DFT results

Pd2AsI2 [R3m] | r2SCAN+rVV10 | magnetic moment: 0.0 μ_B/atom
SnMg₂As₂ [P3̄m1] | HSE06 | magnetic moment: 0.0 μ_B/atom
TaRbB₆O₁₂ [R3] | r2SCAN+rVV10 | magnetic moment: 0.0 μ_B/atom
YH₂Se₂Br [P2₁/m] | rev-vdW-DF2 | magnetic moment: 0.0 μ_B/atom
Y₃AsS₂ [P3̄m1] | PBEsol | magnetic moment: 0.0 μ_B/atom
SnSr₂Se₃S [Ama2] | r2SCAN+rVV10 | magnetic moment: 0.0 μ_B/atom
cubic ZrBaO₃ [Pm3̄m] | r2SCAN | magnetic moment: 0.0 μ_B/atom
SnRuLa [Pnma] | r2SCAN | magnetic moment: 0.0 μ_B/atom
VTi₂B₄C [R3̄m] | r2SCAN | magnetic moment: 0.0 μ_B/atom
CsF₃ [R3̄m] | r2SCAN+rVV10 | magnetic moment: 0.0 μ_B/atom
AgNa₃Cl₄ [Pm3̄m] | r2SCAN | magnetic moment: 0.0 μ_B/atom
Tl₂PtSr [Cmcm] | r2SCAN | magnetic moment: 0.0 μ_B/atom
Mg₂NF [Pmma] | r2SCAN | magnetic moment: 0.0 μ_B/atom
PbTiB₂O₆ [R3̄] | HSE06 | magnetic moment: 0.0 μ_B/atom
LiCuBr2 [I-42d] | r2SCAN | magnetic moment: 0.0 μ_B/atom
NiGeSe [P2₁/c] | r2SCAN+rVV10 | magnetic moment: 0.0 μ_B/atom
V₂PbO₆ [P3̄1m] | r2SCAN | magnetic moment: 0.0 μ_B/atom
half-Heusler AlLiGe | r2SCAN | magnetic moment: 0.0 μ_B/atom
SrSi₆N₈ [Imm2] | r2SCAN | magnetic moment: 0.0 μ_B/atom
SrPb₄P₃O₁₃H [P6₃] | r2SCAN | magnetic moment: 0.0 μ_B/atom
Nb₂IrAg₃S₆ [R3̄m] | r2SCAN+rVV10 | magnetic moment: 0.0 μ_B/atom
WDyB₄ [Pbam] | r2SCAN (remark: 4f moments left out) | magnetic moment: 0.0 μ_B/atom
Ti3Cd2 [I4/mmm] | r2SCAN | magnetic moment: 0.0 μ_B/atom
Al₃NiLi₂ [P3̄m1] | r2SCAN | magnetic moment: 0.0 μ_B/atom
CsClF₂ [Pnma] | HSE06 | magnetic moment: 0.0 μ_B/atom
LaCaH₄F [R3m] | r2SCAN | magnetic moment: 0.0 μ_B/atom
NaBi [P4/mmm] | r2SCAN | magnetic moment: 0.0 μ_B/atom
VNaO₃ [P2₁/m] | r2SCAN | magnetic moment: 0.0 μ_B/atom
GaPt₂Fe₃ [Cmmm] | r2SCAN+rVV10 | magnetic moment: 1.6 μ_B/atom
Be₃Cu₂Sr [P6/mmm] | r2SCAN | magnetic moment: 0.1 μ_B/atom
Pb₅SiO₁₂P₂ [P2₁/m] | r2SCAN+rVV10 | magnetic moment: 0.0 μ_B/atom
SrAs₂O₆ [P3̄1m] | r2SCAN | magnetic moment: 0.0 μ_B/atom